Q: What does PBEsol give for EuSrAg2As2 (P-3m1)?
A: The average volume per atom is 23.3 Å^3/atom.

Q: What does rigid-ion Morse (force field) give for SnSiO₄ (No. 216)?
A: The average volume per atom is 22.5 Å^3/atom.

Task: estimate the MACE-MPA-0 (machine-learned potential) result for Hf2PtAl (Pmmm).
Answer: Hill-averaged shear modulus G_H 49.30 GPa, Hill-averaged Young's modulus 132.3 GPa, largest normal-mode wavenumber at the simulation cell's Brillouin-zone center 279.1 cm-1, Hill-averaged Poisson ratio 0.342, speed of sound (longitudinal, polycrystalline) 3.964 km/s and polycrystalline shear wave velocity 1.941 km/s

Task: estimate the r2SCAN result for Hf₂NbWO₈ (No. 1) ((1,1) superlattice) (remark: doubtful: it includes the strain energy of another functional's geometry).
Answer: E_f -3.01 eV per atom

Task: estimate the SevenNet-0 (machine-learned potential) result for LiAuPdO2 (Imm2).
Answer: average volume per atom 12.5 Å^3/atom

Task: estimate the vdW-DF-cx result for a nanosheet of TiS₂ (bilayer, one layer rotated by 180°, S directly above Ti).
Answer: bilayer E_bind per unit area 0.382 J/m²

Task: estimate the PET-MAD-S 1.6 (machine-learned potential) result for a nanosheet of CdF₂ (remark: doubtful: it includes the strain energy of another functional's geometry).
Answer: E_f -2.36 eV per atom

Experimentally, AlSb (F-43m) has a bulk modulus of 59.3 GPa (single crystal, 300 K).
Task: estimate the PBEsol result for zinc blende AlSb.
Answer: bulk elastic modulus 54 GPa

Task: estimate the PBE result for TaNb₃C₄ (No. 25).
Answer: average volume per atom 11.2 Å^3/atom

Q: What does PBEsol+SOC give for Pd₃CoSe₂Te₂ (No. 156)?
A: The density of electronic states g(E) within roughly 0.4 eV on either side of the Fermi level is 0.706 states/eV per atom.

Q: What does r2SCAN give for Al2MnNi (P4/mmm)?
A: The theoretical VBM–CBM gap is 0.00 eV.

Task: estimate the LDA result for TiMoSSe₂Te (No. 6) ((1,1) superlattice).
Answer: theoretical VBM–CBM gap 0.00 eV